Computed values

At the r²SCAN level, rhombohedral intermetallic YCo2Zn [R3m] shows a DOS within ~0.2 eV of E_F of 0.438 states/eV per atom, an average Fermi velocity of 4.329 10⁵ m/s, a spin polarization near the Fermi level of 28.94 % and a highest spin moment of any atom of 1.768 Bohr magnetons.